DFT results

At the PBEsol ΔSCF on r2SCAN+rVV10 geometries level, a surface As atom (bonded to 3 Ga, and to Zn of the adsorbate; 0.2 Å below the adsorbate-free surface's top heavy atom) beside reacted ZnEt2 (split into C2H5Zn (on As) and C2H5 (on Ga)) on clean GaAs(110) (adsorbed at an areal density of 0.74/nm²) (remark: its lab check passed, but had no case like this; other products may be lower) shows an As 3d5/2 binding energy shift relative to the substrate peak of 0.09 eV.